First-principles data

Q: What does r²SCAN+rVV10 give for Li2AgYBr6 [#5]?
A: The conduction-band effective mass is 2.90 m0.